{"formula": "NaScW2O8", "sg": "P-3m1", "xc": "r²SCAN", "remark": "doubtful", "directional harmonic mean hole mass ⟨1/mh*⟩⁻¹ [m_e]": 3.741}
{"formula": "Sc5InN6", "sg": "P4/mmm", "case": "(001)-plane biaxial strain: -2%", "xc": "PET-MAD-S 1.6 (machine-learned potential)", "cell volume per atom [A^3/atom]": 11.2}
{"formula": "ZrSnSi2O8", "sg": "I-4", "case": "(001)-plane biaxial strain: -1.5%", "xc": "HSE06+BSE", "binding energy of the lowest Q = 0 exciton [eV]": 0.625, "EX (lowest bright state) [eV]": 4.365, "absorption edge at α = 10 μm⁻¹ [eV]": 4.271, "optical reflectance for 589 nm light [%]": 11.72, "real refractive index (589 nm)": 2.041}
{"formula": "LiAg2", "sg": "Fd-3m", "xc": "PBEsol", "E_f [eV atom⁻¹]": -0.07}
{"formula": "NbWRu2Rh2", "sg": "Imm2", "xc": "LDA", "remark": "doubtful: it includes the strain energy of another functional's geometry", "E_f [eV atom⁻¹]": 0.14}
{"formula": "Pt7Al", "sg": "Fm-3m", "case": "external pressure of 4 GPa", "xc": "HSE06", "remark": "doubtful", "density of electronic states g(E) within roughly 0.2 eV on either side of the Fermi level [states/eV per atom]": 0.847}
{"formula": "MgCr5S8", "sg": "F-43m", "xc": "r2SCAN-L", "cell volume per atom [A^3/atom]": 18.4}
{"formula": "B2 W0.5Mo0.5", "xc": "LDA", "density of electronic states g(E) within roughly 0.2 eV on either side of the Fermi level [states/eV per atom]": 0.521, "mean Fermi velocity ⟨vF⟩ [10⁵ m/s]": 6.566}
{"formula": "HfFePtSi2", "sg": "I-4m2", "case": "cell parameters taken from HfFeNiSi2", "xc": "PET-OMat-S (machine-learned potential)", "incompressibility [GPa]": 279}
{"formula": "SrIn2O4", "sg": "R-3m", "case": "cell parameters taken from SrBi2O4", "xc": "rev-vdW-DF2", "remark": "doubtful: a control may not isolate what it is meant to, or may not be quite as described", "incompressibility [GPa]": 31}
{"formula": "WMo2TiSe8", "sg": "P3m1", "case": "uniaxial strain ε = +1.2% along [11-20]", "xc": "optB86b-vdW", "density of electronic states g(E) within roughly 0.4 eV on either side of the Fermi level [states/eV per atom]": 0.180}
{"formula": "ordered Ga0.5Al0.5P", "sg": "P3m1", "case": "(0001)-plane biaxial strain: +1%", "xc": "GLLB-SC", "remark": "doubtful", "electron effective mass [m_e]": 0.30}
{"formula": "Sc2S2Te", "sg": "Immm", "case": "-1.5% biaxial strain in the (001) plane", "xc": "PBEsol", "cell volume per atom [A^3/atom]": 23.6}
{"formula": "Na2CaBe2F8", "sg": "R-3m", "xc": "HSE06", "remark": "doubtful", "directional harmonic mean hole mass ⟨1/mh*⟩⁻¹ [m_e]": 3.909}
{"formula": "Ca3Ag3SbP2", "sg": "P-6", "xc": "PBEsol", "cell volume per atom [A^3/atom]": 20.7}
{"formula": "Hf2V7C6", "sg": "P1", "xc": "HSE06", "remark": "doubtful: it includes the strain energy of another functional's geometry", "E_f [eV atom⁻¹]": -0.63}
{"formula": "LiNbO3-type ZnSnO3", "sg": "R3c", "case": "(11-20)-plane biaxial strain: -0.75%", "xc": "PET-OMat-S (machine-learned potential)", "elastic strain energy [meV per atom]": 1.076, "mean in-plane stress σ∥ (positive = tensile) [GPa]": -2.004}
{"formula": "Zr6PdSe2", "sg": "P-62m", "case": "external pressure of 5 GPa", "xc": "r2SCAN+SOC", "density of electronic states g(E) within roughly 0.2 eV on either side of the Fermi level [states/eV per atom]": 0.497}
{"formula": "Y2Pt", "sg": "Pnma", "xc": "PET-MAD-S 1.6 (machine-learned potential)", "cell volume per atom [A^3/atom]": 24.9}
{"formula": "Cu3IrCd8", "sg": "Pm-3m", "case": "cell parameters taken from Cu3IrIn8", "xc": "PBEsol", "incompressibility [GPa]": 60}
{"formula": "AuBSe2", "sg": "I-42d", "xc": "GW (G₀W₀@HSE06)", "theoretical minimum direct band gap [eV]": 1.778, "optical transition energy (median) [eV]": 5.158}
{"formula": "Sc2ZrPd", "sg": "P4/mmm", "xc": "HSE06", "density of electronic states g(E) within roughly 0.2 eV on either side of the Fermi level [states/eV per atom]": 0.731, "mean Fermi velocity ⟨vF⟩ [10⁵ m/s]": 4.143}
{"formula": "Cs2Ag2ZrSe4", "sg": "C222", "xc": "TPSS", "remark": "doubtful: it includes the strain energy of another functional's geometry", "E_f [eV atom⁻¹]": -1.02}
{"formula": "Mn3PtPdNi7", "sg": "Fmmm", "xc": "r²SCAN", "density of electronic states g(E) within roughly 0.4 eV on either side of the Fermi level [states/eV per atom]": 0.637, "degree of spin polarisation around EF [%]": -33.05, "largest local magnetic moment (spin contribution) [Bohr magnetons]": 3.843}
{"formula": "SrZrSbAsO8", "sg": "Cm", "xc": "PBEsol", "cell volume per atom [A^3/atom]": 15.5}
{"formula": "BaSrGa2F10", "sg": "C2", "xc": "r²SCAN", "E_f [eV atom⁻¹]": -3.47}
{"formula": "Mg2SiGeO6", "sg": "C2/m", "xc": "r²SCAN", "E_f [eV atom⁻¹]": -2.56}
{"formula": "MgB2GeO6", "sg": "R-3", "case": "under +4.5% shear between [1-100] and [0001]", "xc": "TM", "directional harmonic mean hole mass ⟨1/mh*⟩⁻¹ [m_e]": 1.488, "elastic strain energy [meV per atom]": 4.303, "tangential stress [GPa]": 3.567}
{"formula": "CoNi2Pd3", "sg": "R32", "xc": "r²SCAN", "remark": "doubtful: it includes the strain energy of another functional's geometry", "E_f [eV atom⁻¹]": 0.11}
{"formula": "Rb4MoS4", "sg": "P-43m", "case": "under +3.6% shear between [110] and [001]", "xc": "PBEsol", "remark": "doubtful: the gap is so narrow that the bands may be inverted", "electron effective mass [m_e]": 0.93}
{"formula": "PF3", "sg": "Ama2", "xc": "HSEsol", "theoretical minimum direct band gap [eV]": 7.438, "optical transition energy (median) [eV]": 13.76}
{"formula": "Rb2SnCl4I2", "sg": "I4/mmm", "xc": "WC", "remark": "doubtful: it includes the strain energy of another functional's geometry", "E_f [eV atom⁻¹]": -1.46}